* hexagonal ZnS, +2% (0001) biaxial strain, out-of-plane dimension fixed: PET-MAD-S 1.6 (machine-learned potential) lowest optical phonon frequency at Γ (imaginary shown as negative) 71.39 cm⁻¹
* ScAl$_3$C$_3$ (P6$_3$/mmc): r²SCAN lowest optical phonon frequency at Γ (imaginary shown as negative) 58.75 cm⁻¹
* half-Heusler LuNiSb (F-43m), +3.6% biaxial strain in the (111) plane: r²SCAN lowest optical phonon frequency at Γ (imaginary shown as negative) 139.5 cm⁻¹
* delafossite LuAgO$_2$, ε_[11-20] = +1%, uniaxial: PBEsol lowest optical phonon frequency at Γ (imaginary shown as negative) 77.95 cm⁻¹, orientationally averaged electronic relative permittivity ε$_r$,∞ 5.357, long-wavelength index of refraction (isotropic average) 2.314
* rubidium potassium manganese fluoride RbK2Mn2F7 (I4/mmm, tetragonal): r²SCAN (remark: not the ground state) lowest optical phonon frequency at Γ (imaginary shown as negative) 61.69 cm⁻¹
* TiSnAs2S2 (Imm2): MACE-MPA-0 (machine-learned potential) lowest optical phonon frequency at Γ (imaginary shown as negative) -48.63 cm⁻¹
* In$_2$GaPSb$_2$ (P3m1): PBE lowest optical phonon frequency at Γ (imaginary shown as negative) 40.23 cm⁻¹
* GaAl$_2$BN$_4$ (P3m1): PBE lowest optical phonon frequency at Γ (imaginary shown as negative) 127.6 cm⁻¹, orientationally averaged electronic relative permittivity ε$_r$,∞ 5.032